[r2SCAN+rVV10] C11H20N2O (P21): average net Bader charge per C atom = 0.31 e, average net Bader charge per H atom = 0.01 e, average net Bader charge per O atom = -1.25 e, average net Bader charge per N atom = -1.21 e
[r2SCAN+rVV10] C4H14F6N8S2Si (P-1): effective mass of holes at 4° to the c-axis = 12 m_0, hole effective mass mh* at 12° from [100] = 38 m_0
[r2SCAN+rVV10] Rb4Ce3PaS8 (R-3m): absolute value of the spin moment μS at the Ce site (SOC included) = 1.05 μ_B, absolute value of the spin moment μS at the Pa site (SOC included) = 1.03 μ_B, net spin moment with SOC = 4.81 μB per formula unit
[r2SCAN] La6Pd13Cd4 (Im-3m): volume-normalised absorption cross-section of a small spherical particle in water over 400–700 nm = 17 μm²/μm³, volume-normalised absorption cross-section of a small spherical particle in water over 700–1350 nm = 5.4 μm²/μm³
[r2SCAN] Ir5CuGa6 (P2/m): calculated fundamental gap including spin–orbit effects = 0.00 eV
[r2SCAN] CaNi4Si4 (I4/m): reflectance at 450 nm = 51 %, reflectance at 550 nm = 55 %, reflectance at 633 nm = 50 %, reflectance at 650 nm = 50 %
[r2SCAN] ScAg2Zn9 (R-3m): ρλ product along the least favorable axis = 26.8 ×10⁻¹⁶ Ω m²
[r2SCAN] La2Rh4ZnGe3 (P-4m2): number of 5d electrons per lanthanum atom in filled states = 2.1, occupied La 5d band centre relative to EF = -2.73 eV, number of 4f electrons per lanthanum atom in filled states = 0.2, occupied La 4f band centre relative to EF = -1.95 eV, number of 4d electrons per rhodium atom in filled states = 8.4, occupied Rh 4d band centre relative to EF = -2.72 eV